First-principles data

crystal, space group, system, method, remark, result
AlAs4B3, R3m, at 16 GPa, DFT (r2SCAN), -, volume 14.1 A^3/atom
PdNi2Ga, P4/mmm, -, rMS-RPBEl, -, volume 12.4 A^3/atom
AuHfZn2, F-43m, on the lattice of HfPdZn2, hybrid DFT (HSE06), -, density of states within about 0.2 eV of the Fermi energy 0.278 states/eV per atom; mean Fermi velocity ⟨v_F⟩ 8.318 10⁵ m/s
GaIn2N3, P-3m1, -, DFT (LDA), -, hole effective mass (harmonic mean over directions) 0.585 m₀
F6HgNa3, R3, -, hybrid DFT (HSE06), -, formation enthalpy -2.08 eV/atom
MgSe3Te2Zn4, R3m, +1% biaxial strain in the (0001) plane, RS-DDH+SOC, -, "computed direct gap E_g,dir 1.345 eV"
Ag2RuBr6, Fm-3m, -, PBEsol+DMFT, not the ground state, computed E_gap 0.00 eV
Ni2Pt7, P-31m, at 2.5 GPa, DFT (r2SCAN), -, (V − V_0)/V_0 -0.989 %